{"formula": "Sb6SSe2Te6", "case": "freestanding sheet", "xc": "DFT (PBEsol)", "remark": "doubtful", "E_vac − E_VBM [eV]": 5.00}
{"formula": "Al2PAs", "sg": "Pmn21", "xc": "DFT-LDA", "formation energy from the elements [eV atom⁻¹]": -0.53}
{"formula": "InGa2As3", "sg": "Pm", "case": "Pm order with 44% unlike pairs", "xc": "PET-MAD-S 1.6 (machine-learned potential)", "formation energy from the elements [eV atom⁻¹]": -0.40}
{"formula": "gallium aluminum arsenide Ga2AlAs3", "sg": "P-4m2, tetragonal", "case": "+4.5% biaxial strain in the (110) plane, other dimensions held", "xc": "PBE+D3(BJ)", "remark": "doubtful: the gap is so narrow that the bands may be crossed or inverted", "calculated direct gap Eg,dir [eV]": 0.076}